Computed values

Formula	Symmetry	Functional	in-plane ρλ product [10⁻¹⁶ Ω m²]	c-axis resistivity–mean free path product [10⁻¹⁶ Ω m²]	ν$_{H}$	Isotropic aggregate V$_{P}$ [km/s]	Transverse wave speed c$_{T}$ in a polycrystalline solid [km/s]	θ$_{D}$ from the mean sound velocity [K]
tetragonal VWTa$_{4}$	P4/mmm, tetragonal	DFT (PBEsol)	4.645	10.37	0.365	4.370	2.013	264.9